* AsGe2Mg2PSb2 (C2): PET-OMat-S (machine-learned potential) ΔHf -0.1 eV/atom
* AsHf2 (P-62m): hybrid DFT (HSE06) (remark: doubtful: it includes the strain energy of another functional's geometry) ΔHf -0.8 eV/atom
* IrO4Ti (I41md): DFT (r2SCAN) ΔHf -2.1 eV/atom
* Ca4GeS5 (I4): DFT (r2SCAN) ΔHf -2.0 eV/atom
* Ba3CaSr2 (Cmmm): r²SCAN+SOC (remark: doubtful: it includes the strain energy of another functional's geometry) ΔHf 0.0 eV/atom
* MoTi3Zn2 (Cmmm): hybrid DFT (HSE06) ΔHf -0.2 eV/atom
* Pd2Cu9Au3 (I4/mmm): DFT (PBEsol) ΔHf 0.1 eV/atom
* Au2MgSc2 (P4/mbm): r²SCAN+D3(BJ) ΔHf -0.8 eV/atom
* Cd3HgS2SeTe (Amm2): rVV10 (remark: doubtful: it includes the strain energy of another functional's geometry) ΔHf -0.4 eV/atom
* Mg2NiSi (P63/mmc): DFT (r2SCAN) ΔHf -0.3 eV/atom
* Cd2MgSe4Zn (P3m1): vdW-DF3-opt1 (remark: doubtful: it includes the strain energy of another functional's geometry) ΔHf -0.7 eV/atom
* MgYAl (P-62m): DFT (PBEsol) ΔHf -0.3 eV/atom
* HfMgSc2 (P4/mmm): DFT (PBEsol) ΔHf 0.0 eV/atom
* CoNi3Rh12 (P4/mmm): OFR2 (remark: doubtful: it includes the strain energy of another functional's geometry) ΔHf 0.1 eV/atom
* wolframite indium orthoniobate: DFT (r2SCAN) ΔHf -2.6 eV/atom
* SnZr2 (P4/nmm): SCAN+rVV10 (remark: doubtful: it includes the strain energy of another functional's geometry) ΔHf -0.6 eV/atom